| formula | space group | functional | remark | ΔE_mix vs. Fm3̄m Ni and Fm3̄m Co [meV per atom] |
|---|---|---|---|---|
| Co7Ni | Fm-3m | RPA@PBEsol | doubtful: it includes the strain energy of another functional's geometry | -6.665 |